Experiment gives MgGeO3 (phase not stated) a formation enthalpy of -1208.3 kJ/mol (298 K). HSE06 hybrid DFT gives MgGeO$_{3}$ (No. 155) a formation energy of -2.2 eV per atom.
SevenNet-l3i5 (machine-learned potential) predicts that CuSnAsSe (No. 160) has a volume of 25 Å³ per atom.
SOGGA11 predicts that ScTiAg$_{4}$Al$_{2}$ (No. 123) has a volume of 18 Å³ per atom.
PET-MAD-S 1.6 (machine-learned potential) gives ordered Sn$_{0.5}$Ge$_{0.5}$S$_{2}$ (No. 7) a bulk modulus of 21 GPa.
r2SCAN meta-GGA gives orthorhombic Pt4VMnNb2 (Cmmm, #65) a density of 14.55 g/cm³, a mean distance to the nearest neighbour of 2.757 Å, a lattice constant a of 5.536 Å, a lattice constant b of 7.994 Å, a lattice constant c of 5.528 Å and a mean distance from the Nb site to its 12 nearest neighbours of 2.786 Å.
r2SCAN meta-GGA predicts that InPbI$_{2}$Br (No. 8) (constrained to the InSnI$_{2}$Br lattice) has a lowest optical phonon at the zone centre (negative if imaginary) of 11.37 cm⁻¹, a mean electronic relative permittivity of 5.948 and a long-wavelength refractive index (mean over directions) of 2.439.
r2SCAN meta-GGA gives Mg$_{3}$Ta$_{2}$O$_{8}$ (No. 166) a density of 6.012 g/cm³, a mean distance to the nearest neighbour of 1.910 Å, a lattice constant a of 6.087 Å, a lattice constant c of 14.53 Å and a mean distance from the Ta site to its 4 nearest neighbours of 1.860 Å.
rVV10 predicts that NbWSSe3 (P3m1) (-0.8% biaxial strain in the (0001) plane) has a density of states within about 0.2 eV of the Fermi level of 0.556 states/eV per atom, an energy relative to the unstrained cell of 1.816 meV/atom and a mean in-plane stress, positive in tension of -1.647 GPa.